Calculated properties

Task: estimate the r2SCAN+SOC result for electrons in the conduction band of monoclinic AgMgGaSe3 [Cm] (remark: The undoped crystal's own electrons and holes change the coefficient by 10 μV/K or more up to 10¹⁸ per cm³ at 900 K, and the second set's often at heavier doping and lower temperature too. Those values hang on the gap, and on giving electrons and holes the same relaxation time. r2SCAN usually makes a gap too narrow. HSE06 gives these bands a gap of 1.30 eV).
Answer: maximum PF/τ at room temperature 1.6 ×10¹⁰ W/(m K² s), maximum PF/τ at 600 K 8.9 ×10¹⁰ W/(m K² s) and maximum PF/τ at 900 K 21 ×10¹⁰ W/(m K² s)

Task: estimate the r2SCAN+U result for NiAs2O6 [P-31m] (at 600 K).
Answer: phononic part of the thermal conductivity 10 W/m-K, isotopically pure lattice thermal conductivity 10 W/m-K, lattice thermal conductivity at a grain size of 100 nm 7.3 W/m-K, lattice contribution to the thermal diffusivity 2.6 mm²/s, CV/V 3.80 MJ/(m³ K) and specific-heat-weighted anharmonic phonon linewidth in percent of frequency 2.0

Q: What does r2SCAN+U and HSE06 give for BiMoO4 [Pnc2]?
A: The C11 is 226 GPa, the C12 is 121 GPa, the C13 is 58.3 GPa, the C22 is 207 GPa, the C23 is 79.5 GPa and the C33 is 127 GPa.

Task: estimate the r2SCAN+rVV10 result for orthorhombic TlAgThSe3 [Cmcm] (for T = 300 K).
Answer: lattice thermal conductivity along the a axis 0.79 W/m-K, lattice thermal conductivity κl in the b direction 0.27 W/m-K and c-axis phonon thermal conductivity kph 0.64 W/m-K